Computed values

formula	space group	case	functional	remark	result
YCuGa2Al4	P4/mmm	-	DFT (r2SCAN)	-	heat of formation -0.37 eV per atom
K$_2$PdO$_2$	Immm, No. 71	-	PBEsol+DMFT	-	largest persistent d-electron local moment in the paramagnet 0.029 μB; largest instantaneous d-shell moment m$_{inst}$ 0.830 μB
LuAgSSe	R$\bar{3}$m, No. 166	-	optB88-vdW	-	heat of formation -1.32 eV per atom
Ag$_6$InSn	P$\bar{6}$m2, No. 187	-	MACE-MPA-0 (machine-learned potential)	-	VRH shear modulus G 19.51 GPa; Young's modulus (Voigt–Reuss–Hill average) 53.12 GPa; elastic stiffness coefficient c$_{11}$ 89.75 GPa; elastic stiffness coefficient c$_{12}$ 53.77 GPa; elastic stiffness coefficient c$_{13}$ 48.71 GPa; elastic stiffness coefficient c$_{33}$ 93.22 GPa
CsKBe$_2$Br$_6$	Cm, No. 8	-	DFT (r2SCAN)	-	min. optical phonon freq. at Γ (imag. as negative) 11.31 cm^-1; orientationally averaged electronic relative permittivity ε$_r$,∞ 2.756; long-wavelength index of refraction (isotropic average) 1.660
MgZn$_2$Se$_3$	I$\bar{4}$m2, No. 119	-3% biaxial strain in the (001) plane	WC	-	mean atomic volume 23.0 Å³ per atom
NaBaAgSnSe$_4$	I$\bar{4}$, No. 82	-	r2SCAN+rVV10	-	harmonic mean of the directional hole effective masses 0.834 m_0
Y$_3$ScS$_4$	Pm$\bar{3}$m, No. 221	-	DFT (LDA)	-	density of states within about 0.4 eV of the Fermi energy 0.499 states/eV per atom
MgCd3S4	Pmm2	-	DFT-PBEsol	-	min. optical phonon freq. at Γ (imag. as negative) 46.46 cm^-1; orientationally averaged electronic relative permittivity ε$_r$,∞ 5.642; long-wavelength index of refraction (isotropic average) 2.375
AsSe$_2$	C2/m, No. 12	-	AFQMC	-	cohesive energy of the solid 2.783 eV per atom
monoclinic Hf1 S6 Ti1 Zr1	No. 8	+2.4% [010] uniaxial strain, lateral dimensions fixed	rVV10	-	min. optical phonon freq. at Γ (imag. as negative) -90.18 cm^-1
CaAuCuGe2	I-4m2	-	SevenNet-0 (machine-learned potential)	without LO-TO splitting	highest Γ-point phonon frequency 206 cm^-1
TaNb2Au6In3	Cmmm	-	DFT (r2SCAN)	-	heat of formation -0.13 eV per atom
TaV$_5$N$_3$	Cm, No. 8	-	PBEsol+DMFT	-	largest persistent d-electron local moment in the paramagnet 0.167 μB; largest instantaneous d-shell moment m$_{inst}$ 1.820 μB; QP mass enhancement 1.286
Rh$_8$PdPt	P4/m, No. 83	-	DFT (r2SCAN)	-	density of states within about 0.2 eV of the Fermi energy 1.465 states/eV per atom
Lu$_2$BiAsO$_8$	C2, No. 5	on the lattice of Lu2BiSbO8	DFT (r2SCAN)	without LO-TO splitting	highest Γ-point phonon frequency 809 cm^-1
V$_2$MoIr	Fm$\bar{3}$m, No. 225	-	hybrid DFT (HSE06)	-	isotropic Poisson ratio (VRH) 0.300; longitudinal wave velocity of the polycrystalline aggregate 6.248 km s⁻¹; aggregate shear-wave velocity V$_S$ 3.342 km s⁻¹; Debye temperature from elastic constants 464.6 K
YAlO3	Imma	-	DD-r2SCANH+SOC	-	computed electronic band gap 7.21 eV
ScMo$_5$	P4/mmm, No. 123	-	DFT (r2SCAN)	-	density of states within about 0.4 eV of the Fermi energy 0.777 states/eV per atom
palmierite-type barium orthovanadate	-	-1.5% biaxial strain in the (0001) plane	BLYP	-	ΔE vs. the undeformed cell 2.960 meV/atom; mean in-plane stress σ$_∥$ (positive = tensile) -1.651 GPa
TiIrCoAl	F$\bar{4}$3m, No. 216	at 8 GPa	DFT-PBEsol	without LO-TO splitting	highest Γ-point phonon frequency 350 cm^-1
MgPbSSe	R3m, No. 160	-	PET-OMAD-S (machine-learned potential)	-	incompressibility 59 GPa
InAl$_4$N$_3$As$_2$	R3m, No. 160	-	hybrid DFT (HSE06)	-	heat of formation -0.50 eV per atom
Mg$_4$Zn$_3$O$_7$	I4/mmm, No. 139	-	DFT-PBEsol	-	harmonic mean of the directional hole effective masses 1.181 m_0; VRH shear modulus G 98.11 GPa; Young's modulus (Voigt–Reuss–Hill average) 247.3 GPa; elastic stiffness coefficient c$_{11}$ 315.2 GPa; elastic stiffness coefficient c$_{12}$ 79.36 GPa
TiVSn$_2$O$_8$	Immm, No. 71	-	PBE0	-	mean atomic volume 11.0 Å³ per atom
gallium phosphide	-	-	DFT (r2SCAN)	-	highest phonon frequency at q = 0 for the cell used in the calculation 368.9 cm^-1
Ba$_2$MgH$_6$	Fm$\bar{3}$m, No. 225	-	DFT-PBEsol	-	low-frequency dielectric constant 14.5
Mg$_2$Cd$_2$Se$_3$Te	Pm, No. 6	-	SG4	-	incompressibility 46 GPa
scandium niobate	C2/m, No. 12	-	DFT-PBEsol	-	low-frequency dielectric constant 22.1
LuInGa$_2$N$_4$	P3m1, No. 156	-	DD-PBE0	-	computed lowest direct band-gap energy E$_{dir}$ 1.993 eV
Au$_2$Cu$_2$SnIn	I4mm, No. 107	-	MACE-MPA-0 (machine-learned potential)	without LO-TO splitting	highest Γ-point phonon frequency 161 cm^-1
AgCuAl$_2$Se$_4$	I$\bar{4}$2m, No. 121	-	DFT (r2SCAN)	-	heat of formation -0.71 eV per atom